HSE06-D3(BJ)//r²SCAN+rVV10 predicts that the reaction GeCl2(g) → GeCl2* (addition to dangling bonds; the Ge atom bridges the two sites) at two bonded surface atoms (bare Ge and bare Ge) on Si(110) surface with all other surface sites capped by H (1.25 nm² simulation cell) (remark: not checked against measurements; one of the step's bonds has already formed) has a pre-reaction adsorption energy, negative when bound of -0.99 eV.

r²SCAN+rVV10 gives the reaction Si2H6(g) + H* → Si2H5* + H2(g) (exchange with a surface group; the molecule's Si atom gives one of its own H atoms to the leaving group, and takes the surface's) at a surface Si atom on H-covered Si(110) (1.25 nm² cell) (remark: not checked against measurements) a pre-reaction adsorption energy, negative when bound of -0.21 eV, an energy change on going from the separated reactants to the separated products of -0.23 eV, an E(adsorbed products) − E(separated reactants), before desorption of -0.27 eV and an energy cost of desorbing the gaseous product from the surface of 0.04 eV.

HSE06-D3(BJ)//r²SCAN+rVV10 gives the etch step (*O)Si(OH)3 + HCOOH(g) → *OH + Si(OCHO)(OH)3(g) (HCOOH breaking the last Si-O back bond; once the site has reacted with 2 H2O) on (101)-oriented α-cristobalite SiO2 with 4.9 single surface silanol groups per square nanometer (lateral cell size: 1.63 nm²) (remark: not checked against measurements) an initial-state adsorption energy Ead (negative for binding) of -0.87 eV, a ΣE(isolated products) − ΣE(isolated reactants) of 0.90 eV, a ΔE on going from isolated reactants to isolated products at the preferred site among those tested of 0.80 eV, a reaction energy ΔEr (free reactants to adsorbed products, desorption excluded) of -0.31 eV and an energy required to desorb the volatile reaction product of 1.22 eV.